rev-vdW-DF2 predicts that TiCl4 adsorbed on Al-terminated γ-TiAl(110) precovered with 6.6 C2H5 per nm² (in-plane cell area 1.37 nm²) (remark: the surface itself rearranges; the program warned about an electronic state; an adsorbed state may be short-lived; may include a further rebuilding of the surface) has a maximum Ti–Cl bond distance in the adsorbate of 2.21 Å.